First-principles data

## InP (space group F-43m), coherent twin boundary on (111), a rotation twin, under 3% tensile strain along the plane's normal, counting the work against that constant stress
r²SCAN results
expansion normal to the fault: 0.004 Å
step in an electron's potential energy across the fault (going towards the cation face): 0.011 eV

## amorphous InGaZnO4, In atom (bonded to 5 O at 2.07 to 2.18 Å), defect-free, quenched sample 2
r²SCAN with semicore states results
remark: such values missed their lab check, which had only other elements; a learned potential made the glass
quadrupole coupling C_Q of ¹¹⁵In: -175 MHz

## the gas-phase ion-pair formation e⁻ + SeO2Br → SeOBr⁺ + O⁻ + e⁻
B2GP-PLYP-D3(BJ)//ωB97X-D3(BJ) results
remark: not checked against measurements
thermochemical threshold energy at 0 K: 10.29 eV

## amorphous In-Ga-Zn oxide (In:Ga:Zn = 1:3:2), Ga atom (neighbours O at 1.87, 1.88 and 1.89 Å; nearest metal Zn at 2.69 Å; 1.77 Å from the defect) with the most spin in its sphere at an O vacancy (charge +1; the missing O was bonded to 2 Ga and 2 Zn; nearest metals Zn at 1.4 Å, Ga at 1.8 Å, Zn at 2.3 Å, Ga at 2.3 Å and Ga at 3.4 Å)
LAK on r²SCAN geometries results
remark: not checked against measurements; a learned potential made the glass; the isotropic part lacks core polarization; this form is never the stable one in HSE06
isotropic ⁶⁹Ga hyperfine coupling: 2381 MHz
principal ⁶⁹Ga hyperfine value (smallest in size): 2302 MHz
principal ⁶⁹Ga hyperfine value (middle in size): 2306 MHz
principal ⁶⁹Ga hyperfine value (largest in size): 2534 MHz

## a Si dangling bond (backed by one Ge, one O and one Si) near the interface of HfO2/SiO2 on Si0.75Ge0.25(001) strained to Si, 0.6 Å into the Si0.75Ge0.25 from interface 1, the upper (001) face of Si0.75Ge0.25 against SiO2, total charge 0, reaction: Si• + H2S → Si-SH + H
HISS + transition-state theory with a kT/h prefactor results
remark: one path at one site in one model; the released atom ends up bonded, not free; an end point may not be fully relaxed; more than one step, with one saddle converged; the path dips below its end; not checked against measurements
log10 of the zero-point-corrected reverse rate per second (at 125 °C): 7.8
log10 of the zero-point-corrected reverse rate per second (at 400 °C): 10.1

## one I-for-Si substitution 4.4 Å deep in tetragonal MoSi2(112) with Si termination
BEEF-vdW on rescaled rev-vdW-DF2 geometries results
remark: the same calculation in rev-vdW-DF2 missed its lab check on pure metals
substitution energy (I taken from gaseous HI minus ½ H2, Si returned to solid Si): 4.04 eV

## amorphous phase of La2Si2O7, reaction Si-O + H2O → Si-OH + H-O of one molecule with one Si-O bond, avg. over 3 typical bond sites
rev-vdW-DF2 on r²SCAN+rVV10 geometries results
remark: barely checked against measurements; a learned potential made the glass; probably about 0.2 eV too low, to judge by coupled cluster on molecules; the search is unsure in glasses with a metal; at some sites the attacked bond doesn't fully break; a higher saddle may lie on the way; at some sites a higher saddle may lie on the way
transition-state energy (relative to the free gas and the empty glass): 1.08 eV

## hydroxylated (001) face of anatase-phase TiO2 bearing 4.7 terminal OH groups per square nanometer, C atom (in C2F3O2; bonded to 2 O and C) of the adsorbed product of the step OH* + CF3COOH → O2CCF3* + H2O, adsorption density 0.78 nm⁻²
r²SCAN on r²SCAN+rVV10 geometries results
remark: the real surface's full reconstruction is left out; the product may have lower forms; less sure, as electrons probably drifted into a level that the hole pulls down
Bader charge of C (with the core hole, counting its charge): 0.61 e
adsorbate's gain of Bader electrons with the core hole (which overstates the charge transfer): 0.26

## reaction of [Zn(H2O)6]²⁺ with SO4²⁻ in water to give [Zn(SO4)(H2O)5] and H2O, ligand, in any protonation state: sulfate
PBE0-D3(BJ)/SMD//B3LYP-D4 with 12 explicit outer waters results
remark: the same calculation in ωB97M-V/SMD missed its lab check; the method's mean absolute error on like measurements is 2.2 log units
log10 of the binding constant at 25 °C: 5.1

## (2×1)-reconstructed Si(100) carrying one H on every dimer atom, etch step (*Si)2(*SiH)SiH + H2O2(g) → (*Si)2SiH(OH) + *SiH(OH) (H2O2 breaking the Si-Si dimer bond), lateral cell area of 1.18 nm²
rev-vdW-DF2//r²SCAN+rVV10 results
remark: not checked against measurements; other bonds change too
reaction energy (from the separated reactants to the product): -4.73 eV

## C-type Y2O3, Cl interstitial, at the global minimum of its migration energy profile
HSE06 results
remark: a rival form or path lies close; not checked against measurements
lowest principal value of the elastic dipole (positive if it expands the crystal) (charge -1, Fermi level at the valence band top): 9.0 eV
middle principal value of the elastic dipole (positive if it expands the crystal) (charge -1, Fermi level at the valence band top): 16.6 eV
highest principal value of the elastic dipole (positive if it expands the crystal) (charge -1, Fermi level at the valence band top): 27.0 eV

## an isolated pair of neutral O and Ne atoms, lowest electronic state found, relative to the separate atoms
scalar-relativistic LDA results
remark: not checked against measurements
interaction energy (2.2 Å apart): -0.015 eV
interaction energy (2.4 Å apart): -0.042 eV
interaction energy (2.6 Å apart): -0.040 eV

## the reaction CH2CHCH* → C2H2* + CH2* on Si-terminated CoSi2(111)
RPBE//rev-vdW-DF2 results
remark: not checked against measurements
reaction energy (each species adsorbed separately): 0.08 eV

## gas-phase dissociative electron attachment e⁻ + Co(CO)(NO)(CNMe) → Co(CO)(CNMe) + NO⁻, CNMe: methyl isocyanide
ωB97M-V//ωB97X-D3(BJ) results
remark: not checked against measurements; the double hybrid and the other functionals disagree; spin-contaminated
thermochemical threshold energy at 0 K: 1.43 eV

## clean Ru(0001), surface Ru atom (bonded to 9 Ru, and to N of the adsorbate; 0.1 Å above the adsorbate-free surface's top heavy atom) beside intact adsorbed NH3, adsorption density 0.99 nm⁻²
r²SCAN on r²SCAN+rVV10 geometries results
Bader charge of Ru (ground state): 0.11 e
Bader charge of Ru (with the core hole, counting its charge): -0.18 e

## the reaction chain-C6* → CCCC* + C2* on Al/Ir-terminated IrAl(110), chain-C6: a chain of bare carbon atoms
r²SCAN+rVV10//rev-vdW-DF2 results
remark: the same calculation in rev-vdW-DF2 missed its lab check
activation barrier from the adsorbed reactant: 1.15 eV